DFT results

BN (F-43m), interstitial Mg at the perfect screw dislocation, Burgers vector 1/2⟨110⟩, line along ⟨110⟩, lowest core structure found, one defect per 10.2 Å of line by r2SCAN => nearest-neighbour distance of Mg in the bulk, charge state +2 1.82 Å, q_Löwdin(Mg), bulk, defect charge +2 1.81 e
cubic gallium phosphide (F-43m), Mg_Ga at the Ga core of the 30° Shockley partial dislocation, Burgers vector 1/6⟨112⟩, line along ⟨110⟩, glide plane (111), core structure: glide set, with its core atoms paired along the line, one defect per 15.4 Å of line by r2SCAN => nearest-neighbor distance of Mg at the dislocation core, charge state -1 2.49 Å, Löwdin charge on Mg at the dislocation core in charge state -1 1.44 e, distance r from the core center, most stable site, charge state -1 3.1 Å, excess Voronoi volume, in the undecorated dislocation core, of the lowest-energy site for defect charge -1 5.1 %
additional magnesium atom in the amorphous Ta3N5 matrix, q = +2, ensemble mean over amorphous models, lowest-energy site in each by r2SCAN (remark: this method missed its lab check; a learned potential made the glass) => d_min(Mg–X), X = any neighbouring atom 2.13 Å
cubic platinum (Fm-3m), magnesium replacing platinum at the 60-degree (1/2)⟨110⟩ dislocation, b = 1/2⟨110⟩, line direction ⟨110⟩, slip plane (111), defect spacing of 8.3 Å along the line by PBEsol => Mg nearest-neighbour distance in bulk 2.74 Å, Löwdin atomic charge on Mg (bulk) 1.15 e
cubic aluminum arsenide (F-43m), Mg_Al at the Al core of the 90° Shockley partial dislocation, Burgers vector 1/6⟨112⟩, line along ⟨110⟩, glide plane (111), core structure: glide set, with the double-period reconstruction, one defect per 16.1 Å of line by r2SCAN => nearest-neighbour distance of Mg in the bulk, charge state -1 2.55 Å, q_Löwdin(Mg), bulk, defect charge -1 1.44 e
cubic indium phosphide (F-43m), substitutional Mg on the In site at the P-core 30° Shockley partial, Burgers vector 1/6⟨112⟩, line along ⟨110⟩, glide plane (111), core structure: glide set, with its core atoms paired along the line, one defect per 16.7 Å of line by r2SCAN => nearest-neighbour distance of Mg in the bulk, charge state -1 2.53 Å, q_Löwdin(Mg), bulk, defect charge -1 1.43 e